Simulation summary

Sr4B2O6BrCl (space group P3m1, #156), constrained to the Ba4B2O6BrCl lattice by PBEsol → frequency of the lowest Γ-point optical mode (negative values denote imaginary frequencies) 37.96 cm-1, average electronic part of the relative permittivity 2.924, polarization-averaged long-wavelength refractive index 1.710, birefringence Δn (ne − no) -0.073
InLuY2Mg2 (space group P-3m1, #164), -0.75% equibiaxial strain in (0001) by HSE06 → atomic volume 26.1 Å³/atom
W3Nb2Al (space group P2/m, #10) by r2SCAN → atomic volume 16.4 Å³/atom
AuPdZr4 (space group I422, #97) by PET-OMAD-S (machine-learned potential) (remark: without LO-TO splitting) → top zone-centre optical mode 235 cm-1
Al2GaScN4 (space group Cmmm, #65) by r2SCAN+rVV10 → formation enthalpy -1.32 eV per atom
ZnCaBaCs2Se4 (space group Cm, #8), +2% equibiaxial strain in (010) by r2SCAN → calculated band gap Eg 2.06 eV
CuAlS2 (space group Pm), at 0.5 GPa by rVV10 → frequency of the lowest Γ-point optical mode (negative values denote imaginary frequencies) 55.21 cm-1
RhTiP (space group F-43m, #216) by r2SCAN → frequency of the lowest Γ-point optical mode (negative values denote imaginary frequencies) 277.1 cm-1, average κL at room temperature 32.02 W m⁻¹ K⁻¹, κl,avg (300 K, no isotope scattering) 32.67 W m⁻¹ K⁻¹